K2PdTe2 (Immm); DFT (r2SCAN); formation energy per atom: -0.95 eV atom⁻¹
Sr3V2O8 (Cmce); hybrid DFT (HSE06); formation energy per atom: -2.84 eV atom⁻¹
Lu3AlO6 (R-3); DFT (r2SCAN); formation energy per atom: -3.69 eV atom⁻¹
NiGa2O4 (Imma); DFT (r2SCAN); formation energy per atom: -1.86 eV atom⁻¹